Simulation summary

The O_P defect in c-boron monophosphide (neutral, 1 unpaired electron) was studied in HSE06 (partly with r²SCAN force constants) + T-matrix and Boltzmann transport (remark: the same calculation in r2SCAN missed its lab check; leaves out scattering by the defect's spin or reorientation; from a small supercell, whose images affect the defect strongly), where its kL (300 K, defect conc. 1e17 cm⁻³) equals 535 W m-1 K-1, its lattice thermal conductivity κL (300 K, 1e18 defects/cm³) equals 527 W m-1 K-1, its lattice thermal conductivity κl (300 K, 1e19 defects/cm³) equals 463 W m-1 K-1, its κL at 300 K with 1 × 10²⁰ defects/cm³ equals 260 W m-1 K-1 and its lattice thermal conductivity at 300 K for a defect concentration of 1 × 10²¹ cm⁻³ equals 91.7 W m-1 K-1.